PET-OMAD-S (machine-learned potential) gives monoclinic CdIn$_{2}$SnSb$_{4}$ in Cm, monoclinic a volume of 34.4 Å³/atom. r²SCAN predicts that Zn2STe in P3m1 has a volume of 24.0 Å³/atom. PET-OMat-S (machine-learned potential) predicts that tetragonal Ni$_{3}$Hg$_{2}$Ga in P4/mmm, tetragonal (+0.75% strain applied along the [110] axis) has a volume of 14.6 Å³/atom. SevenNet-l3i5 (machine-learned potential) predicts that orthorhombic Re$_{5}$Ni in Cmmm, orthorhombic (P = 7.5 GPa) has a volume of 14.1 Å³/atom.